- monoclinic ordered Ta1.5Nb0.5TiC3 [C2, #5], pressurized to 10 GPa: r2SCAN meta-GGA theoretical bandgap 0.00 eV